Calculated properties

Calculations on the reaction O-H* + Ru(tmm)(CO)3 → O-Ru(CO)3(tmm·H)* (Ru(tmm)(CO)3 = tricarbonyl(trimethylenemethane)ruthenium) at a full inhibitor layer of aniline (bound by aniline + OH* → C6H6N* + H2O; 4.5 per nm²), less one molecule per cell, on amorphous Al2O3 with 7.2×10¹⁴ OH/cm² (1.11 nm² cell, gas at 10 Pa) with transition-state theory on HSE06-D3(BJ)//r2SCAN+rVV10 (remark: not checked against measurements; a surface atom is drawn up, over an unknown barrier; from a constrained structure, not a true saddle; one patch of a glass that a learned potential made; the slab has a lower form; with estimated vibrations) yield a log10(k/s⁻¹) from the adsorbed state at 250 °C of -25.2.

Calculations on the reaction [C5H7O2]* + CoCp2 → C5H5* + [C5H7O2]Co(C5H5)* (CoCp2 = bis(cyclopentadienyl)cobalt) at a full inhibitor layer of acetylacetone (enol) (bound by Hacac → C5H7O2* + ½ H2; 2.7 per nm²) on bare (0001) face of cobalt (1.47 nm² cell, gas at 10 Pa) with transition-state theory on optB88-vdW//r2SCAN+rVV10 (remark: not checked against measurements; a structure isn't fully relaxed; from a constrained structure, not a true saddle; with estimated vibrations) yield a log10(k/s⁻¹) from the adsorbed state at 250 °C of -22.7.

With transition-state theory on HSE06-D3(BJ)//r2SCAN+rVV10, we obtain for the reaction O-[C4H12NSi]* + RuCp2 → O-Ru(C5H5)* + [C4H12NSi]C5H5 (RuCp2 = bis(cyclopentadienyl)ruthenium) at a full inhibitor layer of bis(dimethylamino)dimethylsilane (bound by SiMe2(NMe2)2 + H* → SiC4H12N* + C2H7N; 2.1 per nm²), less one molecule per cell, on amorphous SiO2 with 4.1×10¹⁴ OH/cm² (1.45 nm² cell, gas at 10 Pa) (remark: not checked against measurements; a higher saddle may lie on the way; from a constrained structure, not a true saddle; one patch of a glass that a learned potential made; the reference layer relaxed to a lower form; the slab has a lower form; with estimated vibrations) a log10(k/s⁻¹) from the adsorbed state at 250 °C of -26.7.

With transition-state theory on rev-vdW-DF2//r2SCAN+rVV10, we obtain for the reaction O-H* + MoCl5 → O-MoCl4* + HCl at a full inhibitor layer of aniline (bound by aniline + OH* → C6H6N* + H2O; 3.9 per nm²), less one molecule per cell, on amorphous Ta2O5 with 4.7×10¹⁴ OH/cm² (1.27 nm² cell, gas at 10 Pa) (remark: not checked against measurements; one patch of a glass that a learned potential made; the adsorbed precursor is ionized, so this holds only at about one per cell; the slab has a lower form; with estimated vibrations) a log10(k/s⁻¹) from the adsorbed state at 400 °C of 6.2.

Calculations on the reaction SiMe2Cl2 → SiC2H6* + Cl* + Cl* (SiMe2Cl2 = dichlorodimethylsilane) on bare (110) face of tungsten (1.13 nm² cell, gas at 10 Pa) with transition-state theory on rev-vdW-DF2//r2SCAN+rVV10 (remark: this method missed its lab check on sticking probabilities; with estimated vibrations) yield a log10(k/s⁻¹) from the adsorbed state at 250 °C of 8.5.

With transition-state theory on HSE06-D3(BJ)//r2SCAN+rVV10, we obtain for the reaction [C6H5N]H* + HfCl4 → [C6H5N]HfCl3* + HCl at a full inhibitor layer of aniline (bound by aniline + OH* → C6H6N* + H2O; 2.3 per nm²), less one molecule per cell, on hydroxylated monoclinic ZrO2 (-111) surface with a bridging OH density of 4.5 nm⁻² (1.33 nm² cell, gas at 10 Pa) (remark: not checked against measurements; a higher saddle may lie on the way; from a constrained structure, not a true saddle; with estimated vibrations) a log10(k/s⁻¹) from the adsorbed state at 250 °C of -2.1.

Calculations on the reaction O-H* + HfI4 → O-HfI3* + HI at a full inhibitor layer of aniline (bound by aniline + OH* → C6H6N* + H2O; 4.2 per nm²), less one molecule per cell, on amorphous HfO2 with 6.7 OH per nm² (1.19 nm² cell, gas at 10 Pa) with transition-state theory on rev-vdW-DF2//r2SCAN+rVV10 (remark: not checked against measurements; one patch of a glass that a learned potential made; with estimated vibrations) yield a log10(k/s⁻¹) from the adsorbed state at 250 °C of 2.5.

With transition-state theory on HSE06-D3(BJ)//r2SCAN+rVV10, we obtain for the reaction [C4H9S]* + Ru(EtCp)2 → EtCp* + [C4H9S]Ru(EtCp) (Ru(EtCp)2 = bis(ethylcyclopentadienyl)ruthenium) at a full inhibitor layer of butanethiol (bound by BuSH + OH* → C4H9S* + H2O; 5.7 per nm²) on wurtzite CoO(0001) with 5.7 bridging OH per nm² (a model of cobalt's native oxide) (1.40 nm² cell, gas at 10 Pa) (remark: not checked against measurements; a structure isn't fully relaxed; from a constrained structure, not a true saddle; with estimated vibrations) a log10(k/s⁻¹) from the adsorbed state at 250 °C of -82.8.